Calculated properties

With ωB97M-V//ωB97X-D3(BJ), we obtain for the reaction SbHBr2(g) → SbBr2(g) + H(g) (remark: not checked against measurements) an energy required to break the bond at T = 0 K of 2.55 eV.
With r²SCAN-D4//ωB97X-D3(BJ), we obtain for the reaction ReOF2(g) → ReF2(g) + O(g) (remark: not checked against measurements) an energy required to break the bond at T = 0 K of 7.08 eV.
Calculations on the gas-phase dissociation MgH(NEtMe) → Mg(NEtMe) + H with r²SCAN-D4//ωB97X-D3(BJ) (remark: not checked against measurements) yield an energy required to break the bond at T = 0 K of 2.85 eV.
With B2GP-PLYP-D3(BJ)//ωB97X-D3(BJ), we obtain for the gas-phase dissociation Ga(acac) → Ga + acac (acac: acetylacetonato) (remark: not checked against measurements) an energy required to break the bond at T = 0 K of 4.48 eV.
Calculations on the reaction MoO2S(g) → MoO2(g) + S(g) with PBE0-D3(BJ)//ωB97X-D3(BJ) (remark: not checked against measurements) yield an energy required to break the bond at T = 0 K of 4.14 eV.
Calculations on the gas-phase dissociation ZnMe(NC4H8) → Zn(NC4H8) + CH3 (ligand: pyrrolidino) with ωB97M-V//ωB97X-D3(BJ) (remark: not checked against measurements) yield an energy required to break the bond at T = 0 K of 3.27 eV.
With r²SCAN-D4//ωB97X-D3(BJ), we obtain for the gas-phase dissociation TiMeCl → TiCl + CH3 (remark: not checked against measurements) an energy required to break the bond at T = 0 K of 2.56 eV.
Calculations on the gas-phase dissociation AlH2Ph → AlHPh + H with ωB97M-V//ωB97X-D3(BJ) (remark: not checked against measurements) yield an energy required to break the bond at T = 0 K of 3.71 eV.
With r²SCAN-D4//ωB97X-D3(BJ), we obtain for the reaction AlH2(PH3)(g) → AlH(PH3)(g) + H(g) (remark: not checked against measurements) an energy required to break the bond at T = 0 K of 2.64 eV.
Calculations on the reaction Ga(NCO)2(g) → Ga(NCO)(g) + NCO(g) with r²SCAN-D4//ωB97X-D3(BJ) (remark: not checked against measurements) yield an energy required to break the bond at T = 0 K of 2.17 eV.
With r²SCAN-D4//ωB97X-D3(BJ), we obtain for the reaction FeCl(CO)4(g) → Fe(CO)4(g) + Cl(g) (remark: not checked against measurements; a ground state's spin is unsure) an energy required to break the bond at T = 0 K of 3.07 eV.
With B2GP-PLYP-D3(BJ)//ωB97X-D3(BJ), we obtain for the reaction CH2CHO(g) → C2H3(g) + O(g) (parent molecule: vinoxy radical) (remark: not checked against measurements) an energy required to break the bond at T = 0 K of 5.37 eV.
With PBE0-D3(BJ)//ωB97X-D3(BJ), we obtain for the gas-phase dissociation Ga(C5Me5) → Ga + C5Me5 (remark: not checked against measurements) an energy required to break the bond at T = 0 K of 3.29 eV.
With r²SCAN-D4//ωB97X-D3(BJ), we obtain for the gas-phase dissociation ZrMeCl3 → ZrCl3 + CH3 (remark: not checked against measurements) an energy required to break the bond at T = 0 K of 2.85 eV.
Calculations on the gas-phase dissociation Si(vinyl)Cl2 → Si(vinyl)Cl + Cl with ωB97M-V//ωB97X-D3(BJ) (remark: not checked against measurements) yield an energy required to break the bond at T = 0 K of 3.12 eV.
With ωB97M-V//ωB97X-D3(BJ), we obtain for the reaction GaF2I(g) → GaF2(g) + I(g) (remark: not checked against measurements) an energy required to break the bond at T = 0 K of 2.83 eV.
Calculations on the reaction MoOCl3(g) → MoOCl2(g) + Cl(g) with B2GP-PLYP-D3(BJ)//ωB97X-D3(BJ) (remark: not checked against measurements) yield an energy required to break the bond at T = 0 K of 3.45 eV.
Calculations on the gas-phase dissociation RhH(OAc)2 → RhH(OAc) + OAc with PBE0-D3(BJ)//ωB97X-D3(BJ) (remark: not checked against measurements) yield an energy required to break the bond at T = 0 K of 3.97 eV.
With PBE0-D3(BJ)//ωB97X-D3(BJ), we obtain for the gas-phase dissociation InMeI → InI + CH3 (remark: not checked against measurements) an energy required to break the bond at T = 0 K of 0.69 eV.
With PBE0-D3(BJ)//ωB97X-D3(BJ), we obtain for the reaction HfCl(NH2)3(g) → HfCl(NH2)2(g) + NH2(g) (remark: not checked against measurements) an energy required to break the bond at T = 0 K of 4.48 eV.
With CCSD(T)//ωB97X-D3(BJ), we obtain for the gas-phase dissociation B(OEt) → B + OEt (remark: not checked against measurements; a structure keeps a stray imaginary mode) an energy required to break the bond at T = 0 K of 6.19 eV.
Calculations on the gas-phase dissociation Ir(acac) → Ir + acac (acac: acetylacetonato) with B2GP-PLYP-D3(BJ)//ωB97X-D3(BJ) (remark: not checked against measurements; includes a large, rough spin-orbit shift) yield an energy required to break the bond at T = 0 K of 3.37 eV.
Calculations on the reaction Hf(CF3)Cl3(g) → HfCl3(g) + CF3(g) with ωB97M-V//ωB97X-D3(BJ) (remark: not checked against measurements) yield an energy required to break the bond at T = 0 K of 3.23 eV.
With B2GP-PLYP-D3(BJ)//ωB97X-D3(BJ), we obtain for the gas-phase dissociation Co(C2Me2)(CO)(NO) → Co(C2Me2)(NO) + CO (C2Me2: 2-butyne) (remark: not checked against measurements) an energy required to break the bond at T = 0 K of 1.66 eV.